Calculated properties

With HSE06 hybrid DFT, we obtain for Cd(In) in bixbyite diindium trioxide (Ia-3, no. 206) (charge 0, spin 1/2, on the In site with 6 O at a mean 2.19 Å, about C2 symmetry, nucleus: In with 6 O at 2.17 to 2.19 Å, 2.19 Å from the atom with the most spin, mean of 2 alike) (remark: the isotropic part lacks core polarization) a Fermi contact hyperfine parameter a of ¹¹⁵In of -78.1 MHz and an anisotropic ¹¹⁵In hyperfine interaction constant b (A∥ = a + 2b) of 1.19 MHz.
Calculations on the aqueous cleavage of the Si-N bond of Si(CH2SiH3)(OH)2-NHSiH3 (a cluster model of SiCN) by H3PO4 with H3O⁺ (3 further explicit waters, etchant at 1 mol/L, its parts already together, associative path) with r2SCAN-D4/SMD//B3LYP-D4 (remark: this method missed its lab check; in ωB97M-V/SMD it lies below a neighboring minimum, so is no barrier from that side) yield a Gibbs energy at 25 °C of the second transition state, where the silicon–nitrogen bond breaks, referenced to infinitely separated reactants of 7.5 kJ/mol.